Computed values

Compound; System; Theory; Mg off-centering distance d_off [angstrom]
4H-silicon carbide; Mg dopant on a C site, 4H structure, Mg displaced from the quasi-cubic C site on relaxation, defect charge +2, 2 unpaired spins; r²SCAN; 0.75